DFT results

| Crystal | Space group | Theory | Debye characteristic temperature from elastic data [K] |
|---|---|---|---|
| Ti2HfN2 | Immm | HSE06 hybrid DFT | 614.2 |